Computed values

[r2SCAN] PtY4Ge8 (Pmm2, orthorhombic): electric field gradient Vzz at Pt = 2.46 ×10²¹ V/m², EFG asymmetry parameter η at the Pt site = 0.61
[r2SCAN] BaSr2OsO6(O2) (P2/m): electric field gradient Vzz at Os = 14.0 ×10²¹ V/m², EFG asymmetry parameter η at the Os site = 0.08, magnitude of e²qQ/h at the Os site = 292 MHz, maximum osmium nuclear quadrupole resonance (NQR) frequency = 146 MHz